Simulation summary

compound; space group; case; theory; remark; result
monoclinic ZrO2; P21/c, No. 14; W_Zr center, charge -1, spin 3/2, about C1 symmetry, nucleus: O with 3 Zr at 2.13 to 2.28 Å and 1 W at 2.20 Å, 2.2 Å from the atom with the most spin; HSE06; -; "isotropic part of the ¹⁷O hyperfine tensor -2.62 MHz; anisotropic part b of the ¹⁷O hyperfine interaction (A∥ = a_iso + 2b) 1.56 MHz; ¹⁷O quadrupolar coupling constant CQ -1.07 MHz; EFG asymmetry (Vxx − Vyy)/Vzz 0.40; N↑ − N↓ in the atom's Voronoi cell 0.078 electrons; s-orbital spin population in the atom's PAW sphere 0.001 electrons"
HfO2; Pca21, No. 29; nearest-neighbor Sc_Hf–F_O pair, charge +1, spin 1/2, on the O site with 3 Hf at a mean 2.10 Å, about C1 symmetry, nucleus: O with 3 Hf at 2.03 to 2.23 Å, 2.56 Å from the atom with the most spin; r2SCAN on HSE06 geometries; "a lower, rearranged state exists; the electron may be partly the host's own; in a test radical the isotropic part was over 25% off the all-electron value"; "isotropic part of the ¹⁷O hyperfine tensor -21.3 MHz; anisotropic part b of the ¹⁷O hyperfine interaction (A∥ = a_iso + 2b) -21.3 MHz"
HfZrO4; Pc; F on O's site next to N on O's site, polar orthorhombic phase, Hf and Zr in alternate (001) planes, charge +1, spin 1/2, on the O site with 1 Hf and 2 Zr at a mean 2.11 Å and the O site with 2 Hf and 1 Zr at a mean 2.11 Å, about C1 symmetry, nucleus: O with 2 Hf at 2.04 to 2.17 Å and 1 Zr at 2.16 Å, 2.63 Å from the atom with the most spin; HSE06; this charge is never the stable one; "isotropic part of the ¹⁷O hyperfine tensor -17.1 MHz; anisotropic part b of the ¹⁷O hyperfine interaction (A∥ = a_iso + 2b) -8.08 MHz; ¹⁷O quadrupolar coupling constant CQ 1.76 MHz; EFG asymmetry (Vxx − Vyy)/Vzz 0.29; N↑ − N↓ in the atom's Voronoi cell 0.047 electrons; s-orbital spin population in the atom's PAW sphere 0.002 electrons"
beta-Ga2O3; C2/m, No. 12; nearest-neighbor Li_Ga–C_O pair, charge +1, spin 1/2, on the Ga site with 6 O at a mean 2.00 Å and the O site with 4 Ga at a mean 2.01 Å, about Cs symmetry, nucleus: O with 3 Ga at 1.83 to 1.88 Å, 2.62 Å from the atom with the most spin; r2SCAN on HSE06 geometries; "this charge is never the stable one; in a test radical the isotropic part was over 25% off the all-electron value"; "isotropic part of the ¹⁷O hyperfine tensor -31.6 MHz; anisotropic part b of the ¹⁷O hyperfine interaction (A∥ = a_iso + 2b) -6.70 MHz"
alpha-quartz SiO2; P3221, No. 154; nearest-neighbor Sn_Si–S_O pair, charge -1, spin 1/2, about C1 symmetry, nucleus: O with 2 Si at 1.61 Å, 3.33 Å from the atom with the most spin; PBEsol on HSE06 geometries; -; "isotropic part of the ¹⁷O hyperfine tensor -19.2 MHz; anisotropic part b of the ¹⁷O hyperfine interaction (A∥ = a_iso + 2b) -1.55 MHz; ¹⁷O quadrupolar coupling constant CQ -5.16 MHz; N↑ − N↓ in the atom's Voronoi cell 0.033 electrons"
bixbyite In2O3; Ia-3, No. 206; nearest-neighbor F_i–Mo_In pair, charge +1, spin 1/2, on the In site with 6 O at a mean 2.19 Å, about C1 symmetry, nucleus: O with 1 Mo at 1.94 Å and 3 In at 2.27 to 2.31 Å, 1.94 Å from the atom with the most spin; HSE06; -; "isotropic part of the ¹⁷O hyperfine tensor -1.13 MHz; anisotropic part b of the ¹⁷O hyperfine interaction (A∥ = a_iso + 2b) -7.73 MHz; ¹⁷O quadrupolar coupling constant CQ 2.86 MHz; EFG asymmetry (Vxx − Vyy)/Vzz 0.07; N↑ − N↓ in the atom's Voronoi cell 0.045 electrons; p-orbital spin population in the atom's PAW sphere 0.019 electrons"
cassiterite (SnO2); -; nearest-neighbor Zn_Sn–Nb_Sn pair, charge +1, spin 1, about C1 symmetry, nucleus: O with 2 Sn at 2.15 to 2.17 Å and 1 Zn at 2.32 Å, with the most spin; PBEsol on HSE06 geometries; not a gapped ground state in this method; "isotropic part of the ¹⁷O hyperfine tensor -10.9 MHz; anisotropic part b of the ¹⁷O hyperfine interaction (A∥ = a_iso + 2b) -42.2 MHz; ¹⁷O quadrupolar coupling constant CQ -6.15 MHz; N↑ − N↓ in the atom's Voronoi cell 0.603 electrons"
alpha-Al2O3; R-3c; Hf on Al's site next to a vacancy of O, charge 0, spin 1/2, about C1 symmetry, nucleus: O with 4 Al at 1.85 to 2.02 Å, 3.27 Å from the atom with the most spin; r2SCAN on HSE06 geometries; in a test radical the isotropic part was over 25% off the all-electron value; "isotropic part of the ¹⁷O hyperfine tensor -32.8 MHz; anisotropic part b of the ¹⁷O hyperfine interaction (A∥ = a_iso + 2b) -5.30 MHz"
HfSiO4; I41/amd, No. 141; nearest-neighbor Si_Hf–B_Si pair, charge -2, spin 1/2, about Cs symmetry, nucleus: O with 1 Si at 1.61 Å and 1 Hf at 2.10 Å, 2.37 Å from the atom with the most spin, mean of 2 alike; PBEsol on HSE06 geometries; -; "isotropic part of the ¹⁷O hyperfine tensor -81.0 MHz; anisotropic part b of the ¹⁷O hyperfine interaction (A∥ = a_iso + 2b) -6.06 MHz; ¹⁷O quadrupolar coupling constant CQ -3.12 MHz; N↑ − N↓ in the atom's Voronoi cell 0.058 electrons"
B1 MgO; -; Na_Mg center, charge 0, spin 1/2, about Cs symmetry, nucleus: O with 6 Mg at 2.08 to 2.12 Å, 2.92 Å from the atom with the most spin; DD-PBE0 on HSE06 geometries; "HSE06, which gave the structure, may spread the hole too far; its structure isn't quite that of the measured centre"; "isotropic part of the ¹⁷O hyperfine tensor -1.29 MHz; anisotropic part b of the ¹⁷O hyperfine interaction (A∥ = a_iso + 2b) -4.26 MHz; ¹⁷O quadrupolar coupling constant CQ -0.58 MHz; N↑ − N↓ in the atom's Voronoi cell 0.023 electrons"
rutile TiO2; -; Pt_Ti center, charge +1, spin 1/2, about C1 symmetry, nucleus: O with 2 Ti at 1.94 to 2.02 Å and 1 Pt at 1.97 Å, 2.76 Å from the atom with the most spin; PBEsol on HSE06 geometries; -; "isotropic part of the ¹⁷O hyperfine tensor -0.25 MHz; anisotropic part b of the ¹⁷O hyperfine interaction (A∥ = a_iso + 2b) -5.48 MHz; ¹⁷O quadrupolar coupling constant CQ -6.31 MHz; N↑ − N↓ in the atom's Voronoi cell 0.035 electrons"
α-quartz GeO2; P3121, No. 152; S_O center, charge +1, spin 1/2, about C1 symmetry, nucleus: O with 2 Ge at 1.72 to 1.77 Å, 3.09 Å from the atom with the most spin; r2SCAN on HSE06 geometries; "a lower, rearranged state exists; in a test radical the isotropic part was over 25% off the all-electron value"; "isotropic part of the ¹⁷O hyperfine tensor -0.01 MHz; anisotropic part b of the ¹⁷O hyperfine interaction (A∥ = a_iso + 2b) -3.10 MHz"
zircon-type ZrSiO4; -; P_Si center, charge -2, spin 1/2, about C1 symmetry, nucleus: O with 2 Zr at 1.92 to 2.02 Å, 2.67 Å from the atom with the most spin; DD-PBE0 on HSE06 geometries; this charge is never the stable one; "isotropic part of the ¹⁷O hyperfine tensor -27.2 MHz; anisotropic part b of the ¹⁷O hyperfine interaction (A∥ = a_iso + 2b) -2.26 MHz; ¹⁷O quadrupolar coupling constant CQ 1.31 MHz; N↑ − N↓ in the atom's Voronoi cell 0.029 electrons"